Calculations on one Au atom on free-standing monolayer 1H-WS2 with two neighbouring S vacancies in the upper face with HSE06+rVV10 on r²SCAN+rVV10 geometries (remark: not checked against measurements) yield a barrier to pass through the sheet from where it lands (from above) of 5.75 eV and a barrier to pass through the sheet from where it lands (from below) of 3.44 eV. With r²SCAN+rVV10 on rev-vdW-DF2 geometries, we obtain for single Li atom on freestanding pristine monolayer 1H-TaS2 (remark: not checked against measurements; noisy, as this method makes the sheet falsely magnetic) a barrier to pass through the sheet from where it lands of 4.73 eV. Calculations on an isolated Si atom on suspended monolayer h-BN with one N monovacancy (the relaxed defect's two sides differ, and one is called the upper) with r²SCAN+rVV10 (remark: r2SCAN+rVV10 missed the one such barrier measured; only between two bound sites, not for getting free; leaving the opening costs more) yield a barrier to pass through the sheet from where it lands (from above) of 2.78 eV and a barrier to pass through the sheet from where it lands (from below) of 2.78 eV. Calculations on one rhenium atom on an unsupported, defect-free monolayer of 1T-PtS2 with RPBE on r²SCAN+rVV10 geometries (remark: not checked against measurements; assumes that the spin changes freely) yield a barrier to pass through the sheet from where it lands of 1.54 eV and a barrier to pass through the sheet from its deepest site of 1.73 eV. Calculations on Au/1H-NbS2 free-standing monolayer with one S2 double vacancy, both S atoms of a column removed (one Au atom) with RPBE on rev-vdW-DF2 geometries (remark: not checked against measurements; leaving the opening costs more) yield a barrier to pass through the sheet from where it lands of 1.58 eV. With RPBE on r²SCAN+rVV10 geometries, we obtain for single-atom Cu on a suspended graphene sheet with a 4O-substituted divacancy rim (remark: not checked against measurements) a barrier to pass through the sheet from where it lands of 0.61 eV. With rev-vdW-DF2 on r²SCAN+rVV10 geometries, we obtain for single Hf atom on a pristine graphene monolayer without a substrate (remark: not checked against measurements) a barrier to pass through the sheet from where it lands of 6.20 eV. Calculations on one palladium atom on an unsupported, defect-free monolayer of 1T-ZrS2 with r²SCAN+rVV10 (remark: not checked against measurements; may not be converged) yield a barrier to pass through the sheet from where it lands of 2.72 eV. With r²SCAN+rVV10, we obtain for one Rh atom on free-standing graphene with a divacancy whose 4 rim atoms are replaced by N and O in turn (remark: not checked against measurements; a trap on the path costs more to leave; leaving the opening costs more) a barrier to pass through the sheet from where it lands of 0.01 eV. With HSE06+rVV10 on r²SCAN+rVV10 geometries, we obtain for single Cu atom on freestanding 1H-WS2 monolayer with two adjacent S column vacancies (four S atoms missing) (remark: not checked against measurements) a barrier to pass through the sheet from where it lands of 2.16 eV. With rev-vdW-DF2 on r²SCAN+rVV10 geometries, we obtain for one aluminum atom on an unsupported, defect-free monolayer of 1T-HfSe2 (remark: not checked against measurements; may not be converged) a barrier to pass through the sheet from where it lands of 2.53 eV. With HSE06+rVV10 on r²SCAN+rVV10 geometries, we obtain for one Cu atom on free-standing pristine hexagonal bilayer SiO2 (remark: not checked against measurements; a trap on the path costs more to leave) a barrier to pass through the sheet from where it lands of 0.26 eV.